Simulation summary

W4Sn3MnCu24S32 (space group No. 121) by r²SCAN -> incompressibility 81 GPa
CuGePS (space group No. 29) by r²SCAN -> incompressibility 85 GPa
LiGeSbTe3 (space group No. 156) by r2SCAN+rVV10 -> incompressibility 37 GPa
GaBiTeO6 (space group No. 149) by r2SCAN+rVV10 -> incompressibility 155 GPa
Al2CoZr6 (space group No. 189) by r²SCAN -> incompressibility 110 GPa
V2Ca2O7 (space group No. 12) by r2SCAN+U -> incompressibility 79 GPa
MnTiSe4 (space group P2/m) by r2SCAN+rVV10 -> incompressibility 35 GPa
Er8Eu7BaTe16 (space group No. 166) by r2SCAN+rVV10 -> incompressibility 54 GPa
NiOHF (space group No. 160) by r2SCAN+U+rVV10 -> incompressibility 83 GPa
Pt4KGe2 (space group No. 136) by r2SCAN+rVV10 -> incompressibility 156 GPa
Al3Sc2 (space group No. 43) by r2SCAN+rVV10 -> incompressibility 84 GPa
ZnNi15Si24 (space group No. 156) by r²SCAN -> incompressibility 164 GPa